DFT results

DFT-LDA gives CuSbTe₂ [Cmmm] (remark: doubtful: it includes the strain energy of another functional's geometry) an enthalpy of formation of 0.1 eV/atom.

GGA-PBEsol predicts that Al₄CuGdGe₂ [R3̄m] has an enthalpy of formation of -0.4 eV/atom.

rMS-RPBEl gives GaAuP₂Se₆ [P3̄1c] (remark: doubtful: it includes the strain energy of another functional's geometry) an enthalpy of formation of 0.0 eV/atom.

mBEEF gives C₁₀H₁₀I₄N₂Pt [C2/m] (remark: doubtful: it includes the strain energy of another functional's geometry) an enthalpy of formation of -0.1 eV/atom.

HSE predicts that Pb₄Ni₃Pt₂ [P3m1] has an enthalpy of formation of -0.1 eV/atom.

PET-OMat-S (machine-learned potential) gives Ni₄Pt₃Co₂Mn₃ [P2/m] an enthalpy of formation of -0.1 eV/atom.

GGA-PBEsol gives In₃ZnCo₄ [P4/mmm] an enthalpy of formation of 0.1 eV/atom.

As measured, CdS (hexagonal, P63mc) has a formation enthalpy of -161.9 kJ/mol. r2SCAN+rVV10 gives CdS [Cmcm] an enthalpy of formation of -0.7 eV/atom.

DFT-LDA predicts that In₂CaO₄ [Fd3̄m] has an enthalpy of formation of -2.4 eV/atom.

PET-OMat-S (machine-learned potential) gives Sn₂MoSSe₅ [P3m1] (remark: doubtful: it includes the strain energy of another functional's geometry) an enthalpy of formation of -0.3 eV/atom.

HSE predicts that Ti₃LuN₄ [P6₃/mmc] has an enthalpy of formation of -1.8 eV/atom.

HSE predicts that ordered CoPSe₀.₇₅S₀.₂₅ [R3] has an enthalpy of formation of -0.5 eV/atom.

HSE predicts that Zr₅HfO₆ [P6̄2m] has an enthalpy of formation of -2.8 eV/atom.

r²SCAN gives La₂AsTe [P6₃/mmc] an enthalpy of formation of -1.9 eV/atom.

WC predicts that ZnAl2GeO6 [R3] (remark: doubtful: it includes the strain energy of another functional's geometry) has an enthalpy of formation of -2.3 eV/atom.

MACE-MPA-0 (machine-learned potential) predicts that Ti₂Si₅C₅Sn₂ [R3m] has an enthalpy of formation of 0.3 eV/atom.

GGA-PBEsol gives Cu₄Ag₅ [I4/mmm] an enthalpy of formation of 0.0 eV/atom.

r²SCAN predicts that LiMgSc8Cd2Zn4 [P2/m] has an enthalpy of formation of -0.3 eV/atom.

DFT-LDA gives Pd3WSSe4 [P3m1] (remark: doubtful: it includes the strain energy of another functional's geometry) an enthalpy of formation of 0.0 eV/atom.

GGA-PBEsol predicts that Co₅Cu [C2/m] has an enthalpy of formation of 0.1 eV/atom.

DFT-LDA predicts that ZnPb₂Te₃ [Immm] (remark: doubtful: it includes the strain energy of another functional's geometry) has an enthalpy of formation of -0.2 eV/atom.

HSE06+D3(BJ) gives C₁₇H₁₅NO₄ [P1] (remark: doubtful: it includes the strain energy of another functional's geometry) an enthalpy of formation of -0.1 eV/atom.

r²SCAN predicts that W₄Ta₂C₃N₃ [P3m1] has an enthalpy of formation of -0.5 eV/atom.

GGA-PBEsol gives a sheet of SnInBiTe4 an enthalpy of formation of -0.2 eV/atom.

DFT-LDA predicts that Al₂InAsSb₂ [Cm] has an enthalpy of formation of -0.2 eV/atom.

HSE predicts that ZrPt₂S₃Te₃ [P3m1] (remark: doubtful: it includes the strain energy of another functional's geometry) has an enthalpy of formation of -0.7 eV/atom.

r²SCAN predicts that ordered Sn₂.₅Ge₀.₅C₂ [Cm] has an enthalpy of formation of 0.8 eV/atom.

RPA@r2SCAN gives B₂PSb [Pmc2₁] an enthalpy of formation of 0.0 eV/atom.

GGA-PBEsol predicts that Bi₂FeCoO₈ [Cmmm] has an enthalpy of formation of -1.0 eV/atom.

HSE predicts that ZrHf₂Se₃Te₃ [P3m1] (remark: doubtful: it includes the strain energy of another functional's geometry) has an enthalpy of formation of -1.3 eV/atom.

HSE gives CoMnGe [I4mm] (remark: doubtful: it relaxed to a cell whose proportions differ from the given one's by over 8%) an enthalpy of formation of -0.1 eV/atom.

GGA-PBEsol gives Rh₂Cu₂WNb [Imm2] an enthalpy of formation of 0.0 eV/atom.